When tetragonal VMoO5 (space group P4/n) is calculated with r2SCAN meta-GGA (remark: doubtful: the average over energy may be far from the value at the Fermi level itself, and can even change the other way), the density of states within about 0.4 eV of the Fermi level is 0.088 states/eV per atom. When the neutral Ge vacancy in tetragonal MgLaPtGe2 (space group I-4m2) (25-atom simulation cell) is calculated with HSEsol, the density of states within about 0.4 eV of the Fermi level is 0.314 states/eV per atom. We ran r²SCAN+SOC on tetragonal La2InGe2 (space group P4/mbm) and found that its density of states within about 0.4 eV of the Fermi level is 0.434 states/eV per atom. We ran r²SCAN+SOC on Al substituting for Ge in PtNi3GeSi3 (space group R3) (1 in 4) (remark: doubtful: the average over energy may be far from the value at the Fermi level itself, and can even change the other way) and found that its density of states within about 0.4 eV of the Fermi level is 0.346 states/eV per atom. When a substitutional Hg impurity at the In site in orthorhombic Pd3In (space group Pmmn) (substituted fraction x = 1/8) is calculated with HISS, the density of states within about 0.4 eV of the Fermi level is 0.255 states/eV per atom. We ran r²SCAN+rVV10 on monoclinic CaMg5La2 (space group C2/m) and found that its density of states within about 0.4 eV of the Fermi level is 0.781 states/eV per atom. When a substitutional Sn impurity at the Si site (6-fold site) in triclinic SrAu3Si2 (space group P-1) (substituted fraction x = 1/8) is calculated with HSE06 hybrid DFT, the density of states within about 0.4 eV of the Fermi level is 0.308 states/eV per atom. We ran r2SCAN meta-GGA on tetragonal CaYSe2 (space group P4/mmm) and found that its density of states within about 0.4 eV of the Fermi level is 0.307 states/eV per atom.